DFT results

PBEsol ΔSCF on r2SCAN+rVV10 geometries run on amorphous HfO2 with 6.7 OH per nm², surface Hf atom (bonded to 6 O, and to O of the adsorbate; 3.3 Å below the adsorbate-free surface's top heavy atom; one of 2 alike) beside intact adsorbed Ti(OMe)4, coverage 0.84 per nm² (remark: its lab check passed, but had no case like this; one small patch, and a learned potential made the glass; a bond of the surface opens; less sure for a transition metal in a compound) finished: core-level Hf 4f7/2 binding-energy shift (relative to the substrate's own line) = -0.04 eV
HISS run on complex of one nitrogen vacancy and 2 hydrogen atoms near the interface of SiO₂ on the polar surfaces of GaN, depth 1.3 Å in the GaN, Ga-polar (0001) face against SiO₂, interface 1 (remark: one site in one model; the defect moves or rebonds away from this site; includes a wider rearrangement of the stack; its depth differs with its charge; not checked against measurements) finished: binding energy (positive if bound) relative to 2 free H atoms (charge +1 before and after) = 5.59 eV